| Crystal | Symmetry | System | Functional | Remark | Result | measured |
|---|---|---|---|---|---|---|
| Pb2SnTiO6 | I4/m | - | GGA-PBE | doubtful | orientationally averaged effective hole mass (harmonic average) 1.046 m₀ | - |
| ordered AlP0.2As0.6Sb0.2 | Cm | - | LAK | - | orientationally averaged effective hole mass (harmonic average) 0.373 m₀ | - |
| hexagonal cadmium(II) telluride | - | - | GGA-PBEsol | - | orientationally averaged effective hole mass (harmonic average) 0.164 m₀; isotropic shear modulus μ (Hill approximation) 13.81 GPa; E_VRH 37.32 GPa; elastic tensor component C11 61.06 GPa; elastic tensor component C12 35.04 GPa | CdTe (F-43m): shear modulus 14.2 GPa, Young's modulus 36.5 GPa; CdTe (zincblende, F-43m): hole mass 0.63 m_e (300 K) |
| bulk Janus 3R-MoSSe | - | +2% uniaxial strain along [11-20], other dimensions held | PBE+D3(BJ) | - | orientationally averaged effective hole mass (harmonic average) 0.728 m₀; E_strain 4.299 meV per atom; longitudinal stress in uniaxial tension (+) or compression (−) 3.881 GPa | - |
| PbSi2N4 | P21/m | - | SCAN | doubtful | orientationally averaged effective hole mass (harmonic average) 1.553 m₀ | - |
| cubic SrHfO3 | Pm-3m | at 8 GPa | WC | doubtful | orientationally averaged effective hole mass (harmonic average) 1.253 m₀ | - |
| Ba3ZrTi2O9 | P4/mmm | +1.5% shear strain between [110] and [001] | optB88-vdW | - | orientationally averaged effective hole mass (harmonic average) 1.264 m₀ | - |
| AuSe2NbO7 | Cmcm | - | PBE+D3(BJ) | - | orientationally averaged effective hole mass (harmonic average) 2.187 m₀ | - |
| SnGe3O4 | Pm | - | r²SCAN | - | orientationally averaged effective hole mass (harmonic average) 0.569 m₀ | - |
| YScInN3 | P3m1 | - | GGA-PBE | doubtful | orientationally averaged effective hole mass (harmonic average) 0.430 m₀ | - |
| ordered GeS0.5Se0.5 | Pmn21 | +1.6% biaxial strain in the (010) plane, other dimensions held | LDA | - | orientationally averaged effective hole mass (harmonic average) 0.392 m₀ | - |
| ordered GeZr0.5Ti0.5O4 | P2 | - | r²SCAN | doubtful | orientationally averaged effective hole mass (harmonic average) 3.039 m₀ | - |
| Ga5AlP4As2 | Cm | - | GGA-PBEsol | - | orientationally averaged effective hole mass (harmonic average) 0.191 m₀ | - |
| quartz (silicon dioxide) | P3221 | +1.5% biaxial strain in the (11-20) plane, other dimensions held | GGA-PBEsol | doubtful | orientationally averaged effective hole mass (harmonic average) 3.665 m₀ | - |
| hexagonal Na3Sb | P63/mmc | - | r²SCAN | - | orientationally averaged effective hole mass (harmonic average) 0.352 m₀ | - |
| ordered Sn0.25Si0.75O2 | Immm | - | r2SCAN+D3(BJ) | - | orientationally averaged effective hole mass (harmonic average) 1.340 m₀ | - |